Calculated properties

formula & system & theory & remark & minimum O–Zn bond length [Å] & maximum O–Zn bond length [Å] & interatomic distance of the O-B bond (substrate to adsorbate) [Å] \\
\hline
wurtzite ZnO(10$\bar{1}$0) hydroxylated to 3.0 terminal and 3.0 bridging OH plus 3.0 adsorbed H$_2$O per nm² & surface O atom (bonded to 3 Zn, and to B of the adsorbate; 1.5 Å below the adsorbate-free surface's top heavy atom) beside the adsorbed product of the step O-H* + BCl3 → O-BCl2* + HCl, surface coverage 0.75 nm⁻² & r2SCAN+rVV10 & the product may have lower forms & 2.05 & 2.08 & 1.44 \\